{"compound": "Ge(111) with one Cl bonded to every outermost Ge atom", "system": "etch step H(g) → H (on its neighbour Ge), with none of the surface's bonds parted (the first reaction of H• near the Ge-Ge back bond of (*Ge)3GeCl), cell area 1.25 nm²", "method": "HSE06-D3(BJ)//r2SCAN+rVV10", "remark": "not checked against measurements", "reactant adsorption energy before reaction (negative means binding) [eV]": -0.02, "energy of reaction, separated reactants to product [eV]": -0.23}
{"compound": "amorphous oxide with a metal composition of In:Ga:Zn = 1:3:2", "system": "Zn atom (bonded to 4 O; to 5 O without the defect; 3.04 Å from the defect) at interstitial H (charge +1; as a hydroxyl; nearest metals Zn at 2.4 Å, Zn at 2.5 Å, In at 2.6 Å, Zn at 2.7 Å and Zn at 3.0 Å)", "method": "DFT (r2SCAN)", "remark": "not checked against measurements; a learned potential made the glass; without the cell's charged background, about 0.2 eV higher per unit of positive charge; with the core hole its sign may differ", "Zn 1s binding energy shift in the initial-state approximation, relative to the Zn mean in the pristine film [eV]": 0.21, "initial-state Zn 1s core-level shift (CLS) from the same atom's binding energy in the pristine structure [eV]": 0.35}
{"compound": "ScI3/AlCl3/H2 thermal ALD of Al3Sc (dosed in that order) on Al/Sc-terminated Al3Sc(111)", "system": "doses: 10 Pa for 2 s then 100 Pa for 10 s then 100 Pa for 10 s, with 5 s purges", "method": "a mean-field microkinetic model on RPBE//rev-vdW-DF2 (worse than guessing on published processes)", "remark": "this model missed its lab check; saturation is unsure, as dense layers rebuild the surface; no growth of Al3Sc, with solid ScCl3 favoured; that may be false, as this functional puts deposition too far uphill", "net areal density of Al atoms added per cycle at 100 °C [atoms/nm²]": -0.17, "net areal density of Sc atoms added per cycle at 100 °C [atoms/nm²]": -0.056}
{"compound": "amorphous InGaZnO4 of low density (5.24 g/cm³)", "system": "O atom (bonded to 2 Ga and 1 Zn; 2.81 Å from the defect) at an O vacancy holding one H (charge -1; as H on metal; the missing O was bonded to 2 Ga and 1 Zn; nearest metals Ga at 2.0 Å, Ga at 2.2 Å, In at 2.6 Å, Zn at 2.6 Å and Ga at 3.3 Å)", "method": "DFT (r2SCAN)", "remark": "such values missed their lab check; a learned potential made the glass; it may ionize in a larger cell; metals trap two of the electrons, and in HSE06 such forms are almost never as stable as charge +1", "¹⁷O C_Q [MHz]": 5.57, "η_Q": 0.47}
{"compound": "surface-fluorinated β-Ga2O3(010), 11.6 F nm⁻²", "system": "reaction GaI* + F* + HI(g) → GaI2* + HF(g) at a top Ga atom (originally bonded to 3 F and 2 O), cell area 1.37 nm²", "method": "HSE06-D3(BJ)//r2SCAN+rVV10", "remark": "not checked against measurements; a state may be metastable; the surface is metastable, as it has a lower form", "ligand uptake energy (negative = exothermic) [eV]": 0.06}
{"compound": "gas-phase ion-pair formation e⁻ + GaMe2(SMe) → GaMe(SMe)⁺ + CH3⁻ + e⁻", "method": "r2SCAN-D4//ωB97X-D3(BJ)", "remark": "not checked against measurements", "thermochemical reaction threshold ΔE(0 K) [eV]": 9.53}
{"compound": "clean (111) surface of rhodium", "system": "C atom (bonded to N and 2 C, and to Rh of the surface; one of 2 alike) of intact adsorbed benzotriazole, at a coverage of 1.01/nm²", "method": "RPBE ΔSCF on r2SCAN+rVV10 geometries", "remark": "its lab check passed, but had no case like this", "E_B(C 1s) (E_F = 0, calibrated to one experimental line) [eV]": 285.32}
{"compound": "amorphous HfO2 with 6.7 OH per nm²", "system": "reaction O-H* + Hf(NMe2)4 → O-Hf(NMe2)3* + HNMe2 (Hf(NMe2)4 = tetrakis(dimethylamido)hafnium) at a full inhibitor layer of trimethoxy(propyl)silane (bound by Si(nPr)(OMe)3 + H* → SiC5H13O2* + CH4O; 2.5 per nm²), 1.19 nm² cell", "method": "r2SCAN+rVV10", "remark": "an unconfirmed saddle; one patch of a glass that a learned potential made", "Bader atomic charge of the O atom taking part in the reaction, at the transition state [e]": -1.33, "Bader atomic charge of the H atom taking part in the reaction, at the transition state [e]": 0.56, "Bader atomic charge of the Hf atom taking part in the reaction, at the transition state [e]": 2.52, "Bader atomic charge of the N atom taking part in the reaction, at the transition state [e]": -1.23}
{"compound": "transition state of the gas-phase ligand exchange MoH2Cp2 + Al(CH3)2Cl → MoHCp2Cl + AlH(CH3)2", "system": "reaction path with 2S+1 = 1", "method": "ωB97X-D3(BJ)", "Mo-H distance (breaking bond) [angstrom]": 2.47, "order of the breaking molybdenum-hydrogen bond from Mayer analysis": 0.22, "Al-Cl distance (breaking bond) [angstrom]": 2.25, "order of the breaking aluminum-chlorine bond from Mayer analysis": 0.69, "Mo···Cl separation in the nascent bond [angstrom]": 3.01, "Mo–Cl Mayer bond order (forming bond)": 0.34}
{"compound": "amorphous MgAl2O4 network", "system": "reaction Mg-O + H2O → Mg-OH + H-O of one molecule with one Mg-O bond, for one 1.97 Å bond chosen for a low-energy transition state, attacked Mg bonded to 5 O, leaving O bonded to 1 Al and 2 Mg at 94° and 137° to that bond", "method": "PBE0-D3(BJ) on r2SCAN+rVV10 geometries", "remark": "the same calculation in r2SCAN+rVV10 missed its lab check on reaction energies; a learned potential made the glass; other bonds change too; the search is unsure in glasses with a metal; the molecule falls apart with no barrier; the attacked bond doesn't fully break", "ΔE_rxn (vs. free molecule + empty glass, negative = favourable) [eV]": -0.62}
{"compound": "second intermediate (IM2) in the aqueous-phase, H3PO4-promoted hydrolysis of the Si-N bond of silicon nitride modeled as the cluster Si(NH2)3-NHSiF3", "system": "3 further explicit waters, etchant at 1 mol/L, associative path; at this point: adduct", "method": "ωB97M-V/SMD//B3LYP-D4", "Si-N Wiberg bond order (bond to the leaving group)": 0.73, "IAO-derived charge of the silicon center [e]": 1.75, "intrinsic atomic orbital (IAO) charge of the departing nitrogen [e]": -1.21, "Wiberg bond order of the new Si–O bond": 0.47}
{"compound": "HCl adsorbed on Mo(110), with half a layer of O in threefold hollows (2×1)", "system": "coverage 0.89 per nm², reacted: split into Cl (on Mo) and H (on Mo), 1 Cl-H bond opened", "method": "r2SCAN+rVV10", "remark": "not checked against measurements; other products may be lower", "reaction energy for chemisorption from the gas, with reaction at the surface (negative = exothermic) [eV]": -2.14}
{"compound": "elementary step *H2 + *F → *HF + *H on the Si-terminated (011) surface of IrSi (lattice parameters b < a < c)", "method": "rev-vdW-DF2", "remark": "this method missed its lab check", "E_TS − E_IS, with the reactants adsorbed separately as the initial state [eV]": 1.42}
{"compound": "the aqueous cleavage of the Ti-N bond of Ti(OH)3-NHTi(OH)3 (a cluster model of the oxidised surface of a nitride of Ti) by water (helped by NH3)", "system": "3 further explicit waters, etchant at 1 mol/L, hydrolysis", "method": "ωB97M-V/C-PCM//B3LYP-D4", "remark": "this method missed its lab check; includes the metal's uptake of water; the metal may hold too few waters; forms with a further bridge, which can be much lower, were left out", "ΔG(separated reactants → reactant complex) at 25 °C [kJ mol⁻¹]": -41.2, "transition-state Gibbs energy with respect to the separated reactants (Ti–N scission, 25 °C) [kJ mol⁻¹]": -13.8, "Gibbs free energy of the product complex relative to the separated reactants at 25 °C [kJ mol⁻¹]": -105.1}
{"compound": "polar orthorhombic (Pca21) ZrO2 with Y on 3.12% of the cation sites and V on 3.12% of the cation sites", "system": "fully relaxed, one Zr30YVO64 special quasirandom structure (SQS), single-domain, x_1 along the long axis and x_3 along P, with P referenced to fluorite", "method": "DFT-PBEsol", "remark": "not checked against measurements", "piezo coefficient d33 [pm/V]": -2.4, "piezo coefficient d31 [pm/V]": -5.1, "piezo coefficient d32 [pm/V]": -3.3, "piezo coefficient d15 [pm/V]": -5.4, "piezo coefficient d24 [pm/V]": 10.6, "film piezoelectric modulus d33,f under substrate clamping, along c [pm/V]": -4.87}
{"compound": "transition state in the aqueous cleavage of the Sn-O bond of Sn(OH)3-OSn(OH)3 (a cluster model of SnO2) by water", "system": "no further explicit waters, etchant at 1 mol/L, hydrolysis; at this point: Sn-O breaks", "method": "B3LYP-D4/C-PCM", "Sn–O_LG distance (LG: leaving group) [angstrom]": 3.110, "imaginary-mode frequency ν_i (magnitude) [1/cm]": 72}